First-principles data

## Cs3Ac2US6 (C2/m)
r²SCAN+rVV10 results
hole mass (at 4° from a): 18 m_e

## Cs2CuAsO4 (P2_1/m)
r²SCAN results
hole mass (along b): 0.67 m_e